DFT results

## Sr4MgRh (C2/c)
DFT-r2SCAN results
states at the Fermi level per eV per atom of its element (Sr 4d): 0.69
states at the Fermi level per eV per atom of its element (Rh 4d): 0.22